First-principles data

According to r2SCAN, a neutral Zn-on-Ir antisite (Zn$_{Ir}$) in ZnIr$_{2}$Zr (Fm-3m) (32-atom cell, from the pure elements) has a defect formation energy of 1.27 eV.
At the LDA level, a neutral vacant S site (Va$_{S}$) (next to 2 Re and 1 V) in MoReV$_{2}$S$_{8}$ (Pmm2) (24-atom cell, from the pure elements) (remark: doubtful: it includes the strain energy of another functional's geometry) shows a defect formation energy of 3.76 eV.
At the rVV10 level, a neutral vacant Hf site (Va$_{Hf}$) (13-fold site) in Sn$_{2}$MnHf$_{6}$ (P-62m) (27-atom cell, from the pure elements) (remark: doubtful: it includes the strain energy of another functional's geometry) shows a defect formation energy of 1.95 eV.
At the PBEsol level, a neutral vacant As site (Va$_{As}$) in Mg$_{4}$As$_{3}$ (I-43d) (56-atom cell, Mg-rich) shows a defect formation energy of -1.19 eV.
According to LDA, a neutral Y-on-Al antisite (Y$_{Al}$) (14-fold site) in Al$_{5}$Y$_{4}$La (P4/mmm) (40-atom cell, from the pure elements) (remark: doubtful: it includes the strain energy of another functional's geometry) has a defect formation energy of 1.20 eV.
At the PBEsol level, a neutral vacant Ga site (Va$_{Ga}$) (site 5 of 6) in Ga$_{6}$InP$_{2}$As$_{5}$ (Imm2) (28-atom cell, from the pure elements) shows a defect formation energy of 3.70 eV.
At the LAK level, a neutral vacant Mg site (Va$_{Mg}$) (next to 2 Al and 10 Mg) in SnAlMg$_{14}$ (P312) (48-atom cell, from the pure elements) (remark: doubtful: it includes the strain energy of another functional's geometry) shows a defect formation energy of 0.81 eV.
At the PBEsol level, a neutral vacant S site (Va$_{S}$) (site 4 of 5) in a sheet of Mo$_{3}$S$_{5}$Te (27-atom cell, from the pure elements) shows a defect formation energy of 2.91 eV.
According to MACE-MPA-0 (machine-learned potential), a neutral Li interstitial in Ga5PAs2Sb2 (P1) (30-atom cell, from the pure elements) has a defect formation energy of -0.42 eV.
At the HSE06 level, a neutral vacant Co site (Va$_{Co}$) (site 2 of 2) in NiCo$_{6}$Ir (P-6m2) (24-atom cell, from the pure elements) (remark: doubtful: it includes the strain energy of another functional's geometry) shows a defect formation energy of 0.50 eV.
According to HSE06, a neutral Lu vacancy (site 1 of 2) in YLu2ScO6 (R3) (30-atom cell, from the pure elements) (remark: doubtful: it includes the strain energy of another functional's geometry) has a defect formation energy of 14.34 eV.
At the PBEsol level, a neutral Ni-on-Si antisite (Ni$_{Si}$) (next to 2 Co, 5 Ni and 6 Si) in Ni$_{3}$CoSi$_{4}$ (R3) (32-atom cell, from the pure elements) shows a defect formation energy of -0.55 eV.
At the BEEF-vdW level, a neutral Te-on-Zn antisite (site 7 of 7) in Zn7S6Te (R3m) (42-atom cell, from the pure elements) (remark: doubtful: it includes the strain energy of another functional's geometry) shows a defect formation energy of 3.16 eV.
At the r²SCAN-L level, a neutral vacant Mg site (Va$_{Mg}$) in ordered Mg$_{0.5}$Cd$_{0.5}$O (I-42d) (32-atom cell, from the pure elements) (remark: doubtful: it includes the strain energy of another functional's geometry) shows a defect formation energy of 8.76 eV.
At the rev-vdW-DF2 level, a neutral vacant Se site (Va$_{Se}$) (site 2 of 4) in Pt$_{2}$TiHfSe$_{8}$ (P2/m) (24-atom cell, from the pure elements) shows a defect formation energy of 1.94 eV.
At the SevenNet-0 (machine-learned potential) level, a neutral Mg-on-Cu antisite (Mg$_{Cu}$) in Cu$_{2}$RhMg$_{3}$ (P-3m1) (36-atom cell, from the pure elements) shows a defect formation energy of 0.23 eV.